reaction [Ce(H2PO4)2(H2O)6]⁺ ⇌ [Ce(HPO4)(H2PO4)(H2O)4] + 2 H2O + H⁺ in aqueous solution, ligand, in any protonation state: phosphate by ωB97M-V/SMD//B3LYP-D4 with no outer waters and a literature proton hydration energy (remark: this method missed its lab check; the method's mean absolute error on like measurements is 4.1 log units) -> pKa at 25 °C 2.5, standard Gibbs energy of reaction at 25 °C 14.2 kJ/mol
aqueous-phase conversion of [Ta(C4H3O6)(OH)3]⁻ to [Ta(C4H3O6)(OH)4]²⁻ that consumes H2O and liberates H⁺, ligand, in any protonation state: L-tartrate by PBE0-D3(BJ)/SMD//B3LYP-D4 with no outer waters and a literature proton hydration energy (remark: the same calculation in ωB97M-V/SMD missed its lab check; the method's mean absolute error on like measurements is 4.1 log units) -> pKa at 25 °C 10.8
aqueous-phase deprotonation [Bi(C2H3O2)(H2O)6]²⁺ → [Bi(C2H3O2)(OH)(H2O)4]⁺ + H⁺ + H2O, ligand, in any protonation state: acetate by r²SCAN-D4/SMD//B3LYP-D4 with 12 explicit outer waters (remark: the same calculation in ωB97M-V/SMD missed its lab check; the method's mean absolute error on like measurements is 2.6 log units; a structure keeps a stray imaginary mode) -> pKa at 25 °C 0.5
the aqueous equilibrium [Sn(C6H5O7)(H2O)]⁻ ⇌ [Sn(C6H4O7)(H2O)]²⁻ + H⁺, ligand, in any protonation state: citrate by ωB97M-V/C-PCM//B3LYP-D4 with no outer waters and a literature proton hydration energy (remark: the same calculation in ωB97M-V/SMD missed its lab check) -> pKa at 25 °C 8.9
aqueous deprotonation step [MoOF(OH)3(H2O)]⁻ → [MoOF(OH)4]²⁻ + H⁺ by LC-ωPBE-D3(BJ)/SMD//B3LYP-D4 with no outer waters and a literature proton hydration energy (remark: the same calculation in ωB97M-V/SMD missed its lab check; the method's mean absolute error on like measurements is 4.1 log units) -> pKa at 25 °C 17.3
dissociation of [Sr(HSO4)(H2O)7]⁺ into [Sr(SO4)(H2O)7] and H⁺ in aqueous solution, ligand, in any protonation state: sulfate by ωB97M-V/SMD//B3LYP-D4 with 12 explicit outer waters (remark: this method missed its lab check; the method's mean absolute error on like measurements is 1.6 log units) -> pKa at 25 °C 0.6, standard Gibbs energy of reaction at 25 °C 3.5 kJ/mol
the aqueous equilibrium [Sc(C3H3O4)(H2O)5]²⁺ ⇌ [Sc(C3H2O4)(H2O)4]⁺ + H2O + H⁺, ligand, in any protonation state: malonate by LC-ωPBE-D3(BJ)/SMD//B3LYP-D4 with no outer waters and a literature proton hydration energy (remark: the same calculation in ωB97M-V/SMD missed its lab check; the method's mean absolute error on like measurements is 4.1 log units) -> pKa at 25 °C -2.7
reaction [Ba(C6H5O2)(H2O)8]⁺ ⇌ [Ba(C6H4O2)(H2O)6] + 2 H2O + H⁺ in aqueous solution, ligand, in any protonation state: catecholate by r²SCAN-D4/SMD//B3LYP-D4 with 12 explicit outer waters (remark: the same calculation in ωB97M-V/SMD missed its lab check; the method's mean absolute error on like measurements is 2.6 log units) -> pKa at 25 °C 9.9
dissociation of [Sr(C2HO4)(H2O)6]⁺ into [Sr(C2O4)(H2O)6] and H⁺ in aqueous solution, ligand, in any protonation state: oxalate by r²SCAN-D4/SMD//B3LYP-D4 with no outer waters and a literature proton hydration energy (remark: the same calculation in ωB97M-V/SMD missed its lab check; the method's mean absolute error on like measurements is 4.0 log units) -> pKa at 25 °C 5.2
the aqueous equilibrium [Pb(C6H5O7)(H2O)2]⁻ ⇌ [Pb(C6H4O7)(H2O)]²⁻ + H2O + H⁺, ligand, in any protonation state: citrate by ωB97M-V/C-PCM//B3LYP-D4 with no outer waters and a literature proton hydration energy (remark: the same calculation in ωB97M-V/SMD missed its lab check) -> pKa at 25 °C 11.0
dissociation of [Cd(C2H4NO2)(H2O)4]⁺ into [Cd(C2H4NO2)(OH)(H2O)3] and H⁺ in aqueous solution, ligand, in any protonation state: glycinate by PBE0-D3(BJ)/SMD//B3LYP-D4 with 12 explicit outer waters (remark: the same calculation in ωB97M-V/SMD missed its lab check; the method's mean absolute error on like measurements is 2.2 log units) -> pKa at 25 °C 10.6
proton dissociation step [Co(C3H4N2)(H2O)5]^3+ <=> [Co(C3H4N2)(OH)(H2O)4]^2+ + H^+ in water, ligand, in any protonation state: imidazole by PBE0-D3(BJ)/SMD//B3LYP-D4 with 12 explicit outer waters (remark: the same calculation in ωB97M-V/SMD missed its lab check; the method's mean absolute error on like measurements is 2.2 log units; a species may have a lower form) -> pKa at 25 °C 2.2
the aqueous equilibrium [Y(SO4)(H2O)7]⁺ ⇌ [Y(SO4)(OH)(H2O)6] + H⁺, ligand, in any protonation state: sulfate by ωB97M-V/SMD//B3LYP-D4 with 12 explicit outer waters (remark: this method missed its lab check; the method's mean absolute error on like measurements is 1.6 log units) -> pKa at 25 °C 6.2, standard Gibbs energy of reaction at 25 °C 35.2 kJ/mol
the aqueous equilibrium [Bi(NO3)(H2O)7]²⁺ ⇌ [Bi(NO3)(OH)(H2O)5]⁺ + H2O + H⁺, ligand, in any protonation state: nitrate by LC-ωPBE-D3(BJ)/SMD//B3LYP-D4 with no outer waters and a literature proton hydration energy (remark: the same calculation in ωB97M-V/SMD missed its lab check; the method's mean absolute error on like measurements is 4.1 log units) -> pKa at 25 °C 0.1
ionization equilibrium [Ce(H3SiO4)2(H2O)6]⁺ ⇌ H⁺ + [Ce(H3SiO4)2(OH)(H2O)4] + H2O in aqueous media, ligand, in any protonation state: silicate by ωB97M-V/C-PCM//B3LYP-D4 with no outer waters and a literature proton hydration energy (remark: the same calculation in ωB97M-V/SMD missed its lab check) -> pKa at 25 °C 10.8
the aqueous equilibrium [Fe(C2H6O7P2)(H2O)4] ⇌ [Fe(C2H5O7P2)(H2O)4]⁻ + H⁺, ligand, in any protonation state: 1-hydroxyethane-1,1-diphosphonate by r²SCAN-D4/SMD//B3LYP-D4 with no outer waters and a literature proton hydration energy (remark: the same calculation in ωB97M-V/SMD missed its lab check; the method's mean absolute error on like measurements is 4.0 log units) -> pKa at 25 °C 5.5
the aqueous equilibrium [Co(C2H4NO2)(H2O)4]²⁺ ⇌ [Co(C2H4NO2)(OH)(H2O)3]⁺ + H⁺, ligand, in any protonation state: glycinate by ωB97M-V/SMD//B3LYP-D4 with 12 explicit outer waters plus a DLPNO-CCSD(T) correction found without them (remark: the same calculation in ωB97M-V/SMD missed its lab check; the method's mean absolute error on like measurements is 1.9 log units; a large T1 diagnostic) -> pKa at 25 °C 7.4
aqueous deprotonation step [TaO(C6H4O2)(OH)2(H2O)]⁻ → [TaO(C6H4O2)(OH)3]²⁻ + H⁺, ligand, in any protonation state: catecholate by LC-ωPBE-D3(BJ)/SMD//B3LYP-D4 with no outer waters and a literature proton hydration energy (remark: the same calculation in ωB97M-V/SMD missed its lab check; the method's mean absolute error on like measurements is 4.1 log units) -> pKa at 25 °C 12.8
proton dissociation step [In(C3H4N2)2(H2O)4]^3+ <=> [In(C3H4N2)2(OH)(H2O)3]^2+ + H^+ in water, ligand, in any protonation state: pyrazole by ωB97M-V/SMD//B3LYP-D4 with 12 explicit outer waters (remark: this method missed its lab check; the method's mean absolute error on like measurements is 1.6 log units) -> pKa at 25 °C 1.9, standard Gibbs energy of reaction at 25 °C 10.9 kJ/mol
aqueous acid–base equilibrium [Mg(C2O4)(H2O)4] ⇌ H⁺ + [Mg(C2O4)(OH)(H2O)3]⁻, ligand, in any protonation state: oxalate by ωB97M-V/SMD//B3LYP-D4 with no outer waters and a literature proton hydration energy (remark: this method missed its lab check; the method's mean absolute error on like measurements is 4.1 log units) -> pKa at 25 °C 13.9, standard Gibbs energy of reaction at 25 °C 79.2 kJ/mol
reaction [BaF(H2O)7]⁺ ⇌ [BaF(OH)(H2O)4] + 2 H2O + H⁺ in aqueous solution by ωB97M-V/SMD//B3LYP-D4 with no outer waters and a literature proton hydration energy (remark: this method missed its lab check; the method's mean absolute error on like measurements is 4.1 log units) -> pKa at 25 °C 16.3, standard Gibbs energy of reaction at 25 °C 93.0 kJ/mol
conversion of [Hf(C2O4)2(H2O)4] to [Hf(C2O4)2(OH)(H2O)2]⁻ in water by H⁺ dissociation coupled with H2O elimination, ligand, in any protonation state: oxalate by r²SCAN-D4/SMD//B3LYP-D4 with 12 explicit outer waters (remark: the same calculation in ωB97M-V/SMD missed its lab check; the method's mean absolute error on like measurements is 2.6 log units) -> pKa at 25 °C 3.7
the aqueous equilibrium [Mg(C6H6O7)(H2O)3] ⇌ [Mg(C6H5O7)(H2O)3]⁻ + H⁺, ligand, in any protonation state: citrate by ωB97M-V/SMD//B3LYP-D4 with 12 explicit outer waters (remark: this method missed its lab check; the method's mean absolute error on like measurements is 1.6 log units) -> pKa at 25 °C 1.2, standard Gibbs energy of reaction at 25 °C 6.6 kJ/mol
Ag(NO3)(H2O)3(aq) = Ag(NO3)(OH)⁻ + 2 H2O + H⁺, ligand, in any protonation state: nitrate by PBE0-D3(BJ)/SMD//B3LYP-D4 with no outer waters and a literature proton hydration energy (remark: the same calculation in ωB97M-V/SMD missed its lab check; the method's mean absolute error on like measurements is 4.1 log units) -> pKa at 25 °C 10.6